DFT results

The (110) surface plane of tetragonal Y$_2$PtAg (#123) (9.9 Å thick) was studied in r2SCAN, where its work function Φ equals 3.19 eV.